ε-FeSi-type NiSi was studied in GGA-PBEsol, where its calculated bandgap energy equals 0.00 eV. As measured, NiSi (Pnma) has a band gap of 0 eV (metallic, no gap).